Calculated properties

Crystal & Case & Method & Remark & log10 of the reactive sticking probability at 300 °C, assuming no blocking by the layer \\
\hline
reaction Ru(CH2CHCHCH2)(PhEt)* → Ru(CH2CHCHCH)(PhEt)* + H* on Ru(0001) precovered with 5.0 O per nm² & 1.59 nm² cell, PhEt: ethylbenzene & harmonic transition-state theory on rev-vdW-DF2 & this method missed its lab check on clean surfaces' barriers; may be too fast, as any rise to the separated fragments isn't counted & 0.0 \\